First-principles data

## FeB-type ZrGe, Ga-for-Ge substitution, substituted fraction x = 1/16
r2SCAN+D3(BJ) results
DOS within ~0.4 eV of E_F: 0.321 states/eV per atom

## Ta₂W₂S₇Te (space group No. 1), neutral Ta vacancy (4-fold site), 24 atoms per supercell
r2SCAN meta-GGA results
DOS within ~0.4 eV of E_F: 0.354 states/eV per atom

## FeNi₂InC (space group No. 123), neutral In-on-Fe antisite, 30 atoms per supercell
HISS results
remark: not the ground state
DOS within ~0.4 eV of E_F: 0.185 states/eV per atom
spin polarization around the Fermi energy: 1.36 %
total spin moment m_s of the cell: 12.41 Bohr magnetons
largest atomic spin magnetic moment: 2.660 Bohr magnetons

## WTi₂SiC₄ (space group No. 6)
r2SCAN meta-GGA results
DOS within ~0.4 eV of E_F: 0.319 states/eV per atom